Within r²SCAN, Li4TaNb3O12 in R3 is found to have a hole mass (harmonic mean over directions) of 2.034 m_e and an energy of mixing from LiNbO3 and LiTaO3 in the R3c structure of 1.561 meV/atom.
Within PBE+D3(BJ), a sheet of InS in P63/mmc (3 layers) is found to have a hole mass (harmonic mean over directions) of 3.521 m_e.
Within rev-vdW-DF2, a sheet of orthorhombic GeS in Pnma (3 layers) (remark: doubtful) is found to have a hole mass (harmonic mean over directions) of 0.371 m_e.
Within TPSS, In2GaAl3P6 in #157 is found to have a hole mass (harmonic mean over directions) of 0.322 m_e.